crystal, space group, theory, remark, result
CsCl-type IrAl, -, r²SCAN, doubtful, density of states within about 0.2 eV of the Fermi energy 0.215 states/eV per atom
ordered Ga0.5Al0.5P, P3m1, GGA-PBEsol, -, "lowest zone-centre optic mode frequency (negative when imaginary) 85.65 cm^-1; mean electronic dielectric constant ε∞ 9.460; n_avg (long-wavelength limit, mean over directions) 3.076"